The reaction O-Ta(NtBu)(NEtMe)2* + H2O → O-Ta(NtBu)(NEtMe)(OH)* + HNEtMe (co-reactant's ligand exchange; following O-H* + Ta(NtBu)(NEtMe)3 → O-Ta(NtBu)(NEtMe)2* + HNEtMe; the grafted Ta is bonded to one O of the surface) on α-cristobalite SiO2(101) surface with 4.9 single silanol groups/nm² (periodic cell with a 1.63 nm² cross section) was studied in transition-state theory on rev-vdW-DF2//r2SCAN+rVV10 (remark: r2SCAN+rVV10 missed its lab check on barriers; a higher saddle may lie on the way; a lower path may exist; the products lie above the transition state; the reference surface relaxed to a lower form), where its log10 of the pseudo-first-order rate constant (s⁻¹) for reaction of a free site with the gas at 1 Torr and 100 °C equals 3.0, its log10 of the pseudo-first-order rate constant (s⁻¹) for reaction of a free site with the gas at 1 Torr and 200 °C equals 2.5, its log10 of the pseudo-first-order rate constant (s⁻¹) for reaction of a free site with the gas at 1 Torr and 300 °C equals 2.2, its log10 of the pseudo-first-order rate constant (s⁻¹) for reaction of a free site with the gas at 1 Torr and 400 °C equals 1.9, its log10 of the first-order rate constant in s⁻¹ for barrier crossing from the adsorbed state at 100 °C equals 5.7 and its log10 of the first-order rate constant in s⁻¹ for barrier crossing from the adsorbed state at 200 °C equals 6.9.